DFT results

compound & space group & system & theory & result \\
\hline
germanium selenide (GeSe) & - & sheet, +6% uniaxial strain along a shortest lattice vector, other dimensions held & DFT (LDA) & E$_{strain}$ 24.52 meV/atom; σ$_{2D}$ (uniaxial, tensile positive) 3.151 N/m \\
CsKH$_6$SnO$_6$ & R3 & +3% biaxial strain in the (0001) plane, other dimensions held & DFT-PBE & E$_{strain}$ 2.179 meV/atom; average in-plane stress (tensile positive) 1.278 GPa \\
matlockite-type SrFBr & - & -2% uniaxial strain along [110] & DFT-r2SCAN & E$_{strain}$ 1.611 meV/atom; applied uniaxial stress (σ > 0 for tension) -1.110 GPa \\
hafnium nitride (HfN) & P6$_3$/mmc & +3% biaxial strain in the (0001) plane, other dimensions held & DFT-PBEsol & E$_{strain}$ 41.99 meV/atom; average in-plane stress (tensile positive) 18.80 GPa \\